DFT results

Formula; Symmetry; Case; Functional; Remark; Result
Ti5Sn4; P6_3/mcm; neutral vacant Ti site (7-fold site), supercell of 36 atoms; DFT-r2SCAN; -; density of states within about 0.4 eV of the Fermi level 0.778 states/eV per atom
BiGaO3; P2_1/c; (001) surface, d_slab = 3.8 Å; DFT-PBEsol; -; ionization energy 5.97 eV
In5GaAs6; P3m1; -; DFT-r2SCAN; -; computed gap between filled and empty levels 0.000 eV
Mn2Fe3Pd3Ni2; P4mm; (110) surface, d_slab = 5.7 Å; HSEsol; "not the ground state; doubtful: it includes the strain energy of another functional's geometry"; surface energy 1.76 J/m2
1T-VS2; -; -; r2SCAN+D3(BJ); -; "density of states within about 0.4 eV of the Fermi level 0.521 states/eV per atom; spin polarisation near the Fermi level 68.91 %; largest spin moment on one atom 1.090 μB"
NbMoRuC; P-6m2; (11-20) surface, 4.5 Å film; DFT-r2SCAN; -; surface energy 2.71 J/m2
VHfNbC3; P3m1; (11-20) surface, 7.8 Å film; DFT-r2SCAN; -; work function 3.62 eV
Nb2CN; P6_3/mmc; P-on-C substitution, 1 in every 8 substituted; DFT-HSE06; -; density of states within about 0.4 eV of the Fermi level 0.332 states/eV per atom
V6CrOs5; Immm; -; DFT-HSE06; -; formation energy -0.32 eV/atom
ZrCuSn; P31m; neutral Sn vacancy (6-fold site), 27-atom cell; DFT-PBEsol; -; density of states within about 0.4 eV of the Fermi level 0.533 states/eV per atom
NbV3Mo2Si4; Amm2; -; r2SCAN-L; doubtful: it includes the strain energy of another functional's geometry; formation energy -0.40 eV/atom
W2Mo8AlNi; P-1; -; HISS; -; computed band gap 0.00 eV
VOF3; Cmc2_1; nanosheet, 1 monolayer; r2SCAN+D3(BJ); -; electron affinity 6.93 eV
Ge2Bi2STe4; R3m; neutral vacant Te site (next to 3 Bi), supercell of 36 atoms; DFT-HSE06; -; "computed widest gap near the Fermi level 0.457 eV; computed gap between filled and empty levels 0.457 eV"
NbB2; P-3m1; -; AM05; -; density of states within about 0.4 eV of the Fermi level 0.342 states/eV per atom
Sn2Mo2S5Se3; Cm; nanosheet, 2L; rVV10; doubtful; electron affinity 5.20 eV
La5GaTe8; I-4; -; DFT-PBEsol; -; "computed widest gap near the Fermi level 0.862 eV; computed gap between filled and empty levels 0.862 eV"
zircon-type LuVO4; I4_1/amd; Ga-on-vanadium substitution, 1 in every 6 substituted; DFT-r2SCAN; -; "lattice constant a 7.016 Å; lattice constant c 6.272 Å; mean distance from the doped site to its 4 nearest neighbours 1.816 Å; change in volume per atom 0.926 %"
ZrPtCuAl; F-43m; -; PET-OMAD-S (machine-learned potential); -; volume 15.7 Å³/atom
Y6GeP2Se3; P-1; neutral Se interstitial, 36-atom cell; DFT-r2SCAN; -; largest shift of a host atom 0.346 Å
BaSr2Pd; Cmcm; Ca-on-Sr substitution, 1 in every 12 substituted; DFT (LDA); -; density of states within about 0.4 eV of the Fermi level 0.679 states/eV per atom
CaZnGa3; I4mm; -; DFT-PBEsol; -; volume 18.8 Å³/atom
Pd6Zn2B; -; thin (111)-oriented layer, thickness ≈ 9 Å, indices referred to the ordered cell, Ni substituted for the outermost Pd; PBEsol+DMFT; -; "largest lasting moment of a d shell in the paramagnet 0.281 μB; largest instantaneous moment of a d shell 0.985 μB; mass enhancement of the quasiparticles 1.711"
TiMo2; I4/mmm; (110) surface, d_slab = 8.8 Å; MVS; -; density of states within about 0.2 eV of the Fermi level 0.818 states/eV per atom